iridium(III) bromide (IrBr3) (space group R-3)
functional: r2SCAN
electronic dielectric constant: 5.56

KBaP (space group F-43m)
functional: r²SCAN+rVV10, averaged at 300 K
avg. mh*: 1.71 m_e

Nb2CuC MAX phase
functional: PBEsol
calculated energy band gap: 0.0 eV

TlCuBe2Te4 (space group I-4)
functional: r2SCAN
magnetic moment per atom: 0.0 μ_B/atom

BiSnTe (space group P3m1)
functional: r²SCAN+rVV10
ΔEf: -0.2 eV atom⁻¹

antimony(III) oxyfluoride (SbOF) (space group Pbcm)
functional: HSE06
calculated energy band gap: 4.6 eV

BTO (BaTiO3) (space group I4cm)
functional: r2SCAN
volumetric mass density: 5.96 g/cm^3
E_hull (compound itself excluded from the hull): -39 meV atom⁻¹
cohesion energy: 6.46 eV atom⁻¹
expt.: BaTiO3 (P4mm): density = 6.04 g/cm³

OsBeSi (space group P4/nmm)
functional: r2SCAN
volumetric mass density: 10.82 g/cm^3
E_hull (compound itself excluded from the hull): 170 meV atom⁻¹
cohesion energy: 5.87 eV atom⁻¹

cubic perovskite BaMoO3
functional: r2SCAN
maximum atomic magnetic moment μ_max: 0.82 Bohr magnetons
saturation magnetic polarisation Js: 0.00 T
absolute spin polarisation at the Fermi level: 0.0 %
energetic preference for ferromagnetism over the lowest-lying alternative ordering: -111.8 meV per magnetic atom

RaMo3Te3 (space group P63/m)
functional: r²SCAN+rVV10, from the Fermi surface
mean intraband plasma frequency: 2.29 eV

Rb2NaRhF6 (space group Fm-3m)
functional: r²SCAN+rVV10
volumetric mass density: 4.60 g/cm^3
E_hull (compound itself excluded from the hull): -78 meV atom⁻¹
cohesion energy: 4.09 eV atom⁻¹
expt.: density = 4.42 g/cm³ (elpasolite, powder)

Pr2MgAu5Zn2 (space group R-3m)
functional: r2SCAN
volume per atom: 21 Å³/atom